Computed values

DFT (r2SCAN) run on low-density a-InGaZnO₄ (ρ = 4.75 g/cm³), In atom (bonded to 5 O; 3.33 Å from the defect) at interstitial H (charge -1; as H on metal; nearest metals In at 1.7 Å, In at 3.0 Å, Ga at 3.2 Å, In at 3.3 Å and Zn at 3.6 Å) (remark: not checked against measurements; a learned potential made the glass; usually not the lowest form at this charge; without the cell's charged background, about 0.2 eV higher per unit of positive charge; with the core hole its sign may differ) finished: In 1s BE shift (initial state only) vs. mean In BE of the defect-free film = -0.03 eV, In 1s BE shift (initial state only, same atom, defective minus pristine) = 0.06 eV